DFT results

| compound | symmetry | method | remark | theoretical band gap [eV] |
|---|---|---|---|---|
| CsBaBr3 | No. 11 | HSEsol | - | 5.35 |
| Sm2CuFeO6 | No. 14 | HSE06 | 4f levels left out | 1.67 |
| matlockite-type calcium hydride bromide | - | HSE06 | - | 5.20 |
| diaspore (aluminum oxyhydroxide) | - | HSE06 | - | 7.74 |